Calculated properties

## LiBiZr2O6 in P4/mmm, constrained to the LiBiGe2O6 lattice
DFT-PBE results
average distance from each atom to its closest neighbor: 2.039 angstrom
Zr-site bond length averaged over the 6 nearest neighbours: 1.917 angstrom

## PdAu in R-3m, (10-10)-plane biaxial strain: +0.75%
EAM (force field) results
cell volume per atom: 16 Å3/atom

## lutetium orthoniobate in P-4m2
r2SCAN+D3(BJ)-ATM results
minimum optical phonon frequency ω_min at the Γ point (imaginary modes negative): -184.9 cm^-1

## SiGe in I-4m2, +2% uniaxial strain along [110]
DFT-r2SCAN results
computed minimum direct band gap: 0.633 eV

## Hf4AlGa in I422
PET-MAD-S 1.6 (machine-learned potential) results
cell volume per atom: 20 Å3/atom

## SnPtS2Se2, sheet
DFT-PBEsol results
effective mass of electrons: 0.45 m_e

## RbBiO3 in Pm-3m
PET-OMAD-S (machine-learned potential) results
remark: without LO-TO splitting
top zone-centre optical mode: 494 cm^-1

## TaW in Cmmm
RPBE results
mean density of states in a window of roughly ±0.2 eV centred on E_F: 0.789 states/eV per atom
avg. Fermi velocity v_F: 6.067 10⁵ m/s

## 2H-SiC in P63mc, -1.5% uniaxial strain along [11-20]
DFT (LDA) results
strain energy: 3.680 meV/atom
longitudinal stress in uniaxial tension (+) or compression (−): -7.871 GPa

## ThIrPb in P-62m
PET-OMat-S (machine-learned potential) results
K_0: 122 GPa

## Ba2ZnTeO6 in Fm-3m
DFT-PBEsol results
remark: without LO-TO splitting
top zone-centre optical mode: 678 cm^-1

## HfTi2Nb2N5 in R3m
DFT-r2SCAN results
lattice constant a: 3.080 angstrom
unit-cell parameter c: 38.07 angstrom
density: 8.442 g/cm3
average distance from each atom to its closest neighbor: 2.174 angstrom
shortest N–X distance (X in the first shell): 2.133 angstrom
largest N–ligand distance in the first coordination shell: 2.227 angstrom

## La4PdCoO8 in C2/m
DFT-PBEsol results
remark: doubtful: it includes the strain energy of another functional's geometry
formation energy from the elements: -2.6 eV per atom

## SnMoS3Te in P3m1
DFT (LDA) results
formation energy from the elements: -0.5 eV per atom

## HfSSe in P21/m, -1.6% uniaxial strain along [001]
GW (G0W0 from PBE) results
computed band-gap energy: 1.1 eV

## ZrSiO4 in F-43m
DFT-PBEsol results
K_0: 108 GPa
experimental value: ZrSiO4 (zircon, I41/amd): bulk modulus 227 GPa